crystal	symmetry	functional	result
tetragonal ordered In$_{2.5}$Ga$_{0.5}$F$_{4}$	I$\bar{4}$, tetragonal	HSE06	theoretical direct band gap 3.17 eV; theoretical electronic band gap E$_{g}$ with SOC included 3.10 eV
ThCr2Si2-type Co$_{2}$RbSe$_{2}$	I4/mmm, tetragonal	r2SCAN	separation of the two highest valence bands in the VBM spin channel 0.29 eV
Ir2GeAs	Pmc21	r2SCAN	bulk modulus B 193 GPa
orthorhombic HgAg$_{2}$SeBr$_{2}$	Cmc2$_{1}$, orthorhombic	r2SCAN+rVV10	average net Bader charge per Ag atom 0.46 e; average net Bader charge per Hg atom 0.47 e; average net Bader charge per Se atom -0.33 e; average net Bader charge per Br atom -0.53 e